vdW-DF-cx gives GaLi2Mg (Fm-3m) a formation energy of -0.21 eV/atom.
SevenNet-l3i5 (machine-learned potential) predicts that Ge2Si4Ta3 (C222) has a formation energy of -0.38 eV/atom.
MACE-MPA-0 (machine-learned potential) gives BiAlO2S (P4mm) a formation energy of -1.78 eV/atom.
AM05 gives AgInSe3Zr (P21/m) (remark: doubtful: it includes the strain energy of another functional's geometry) a formation energy of -0.79 eV/atom.
GAM gives SnSi3 (C2/m) a formation energy of 0.18 eV/atom.
r2SCAN+rVV10 predicts that cinnabar (HgS) (P3221) has a formation energy of -0.30 eV/atom. In the lab, HgS (P3221) shows a formation enthalpy of -58.2 kJ/mol, or -0.302 eV/atom (298 K, red form).
HSE06 hybrid DFT predicts that YZr3 (P4/mmm) has a formation energy of 0.12 eV/atom.
TPSS gives MoSi2-type AlAu2 (remark: doubtful: it includes the strain energy of another functional's geometry) a formation energy of -0.32 eV/atom. In experiments on AlAu2 (γ), the formation enthalpy is -104.7 kJ/mol.
HSE06 hybrid DFT predicts that Mo2RhAg (Pmmm) has a formation energy of 0.27 eV/atom.
r2SCAN meta-GGA gives AsCZr2 (P63/mmc) a formation energy of -1.18 eV/atom.
r2SCAN meta-GGA gives HfMoTi2S8 (P3m1) (remark: doubtful: it includes the strain energy of another functional's geometry) a formation energy of -1.35 eV/atom.
HSE06 hybrid DFT gives MgAgGaSe2S (P1) a formation energy of -0.87 eV/atom.
r2SCAN meta-GGA predicts that AgAu2Zn (P4mm) has a formation energy of -0.09 eV/atom.
LAK predicts that Ag3BMg (P63/mmc) (remark: doubtful: it includes the strain energy of another functional's geometry) has a formation energy of 0.44 eV/atom.
r2SCAN+rVV10 predicts that Al5Ni4Ta (P4/mmm) (remark: doubtful: it includes the strain energy of another functional's geometry) has a formation energy of -0.61 eV/atom.
r2SCAN+SOC predicts that AsBa4Sb (P4/mmm) has a formation energy of -1.09 eV/atom.
vdW-DF3-opt1 predicts that Al2AsGa2P2Sb (Pmm2) has a formation energy of -0.37 eV/atom.
MACE-MPA-0 (machine-learned potential) predicts that AlOPSe2Te (P1) has a formation energy of -0.80 eV/atom.
r2SCAN meta-GGA predicts that IrKSe2 (R-3m) has a formation energy of -0.77 eV/atom.
rSCAN gives InGa3P4 (R3m) (remark: doubtful: it includes the strain energy of another functional's geometry) a formation energy of -0.46 eV/atom.
r2SCAN+D3(BJ)-ATM gives BeTe2Zn (Pmc21) (remark: doubtful: it includes the strain energy of another functional's geometry) a formation energy of -0.48 eV/atom.
r2SCAN meta-GGA gives BiGa2S8Sb (Cmmm) a formation energy of -0.15 eV/atom.
PBEsol+D3 gives Br3ClH3I2Li2Na (P1) (remark: doubtful: it includes the strain energy of another functional's geometry) a formation energy of -1.02 eV/atom.
HSE06 hybrid DFT gives Pd5SbSc (P4/mmm) a formation energy of -0.91 eV/atom.
HSE06 hybrid DFT predicts that CuAl2Ga3O8 (R3m) has a formation energy of -2.11 eV/atom.
DFT (PBEsol) predicts that ScGa2AlO6 (C2/m) has a formation energy of -2.52 eV/atom.
HSE06 hybrid DFT predicts that CGaV2 (R-3m) has a formation energy of -0.56 eV/atom.
HSE06+D3(BJ) gives Se7TeVW3 (P3m1) a formation energy of -0.61 eV/atom.
r2SCAN meta-GGA gives La2Rh2Ag (P2/m) a formation energy of -0.62 eV/atom.
DFT (PBEsol) gives Ca10MgCd (I4/mmm) a formation energy of -0.07 eV/atom.
r2SCAN+SOC gives NbSnTa (I4mm) a formation energy of -0.12 eV/atom.
RPA@PBEsol predicts that CoCuPtTi (F-43m) (remark: doubtful: it includes the strain energy of another functional's geometry) has a formation energy of -0.41 eV/atom.